{"compound": "Ti5Mo3C2N2", "space_group": "C2", "system": "neutral N vacancy, 36-atom cell", "method": "r²SCAN", "average DOS within approximately ±0.4 eV of the Fermi level [states/eV per atom]": 0.623}
{"compound": "Zn3PbSe4", "space_group": "Pm-3m, #221", "method": "EV93", "optical reflectivity at a wavelength of 589 nm [%]": 49.09, "real refractive index (589 nm)": 4.134, "extinction coefficient κ (λ = 589 nm)": 2.475, "real refractive index (193 nm)": 1.163, "extinction coefficient κ (λ = 193 nm)": 1.861}